Computed values

vdW-DF3-opt2 gives Nb substituting for Cu in stannite Cu2ZnGeSe4 (I-42m) (1 in 8) a calculated electronic gap between occupied and empty levels of 0.000 eV.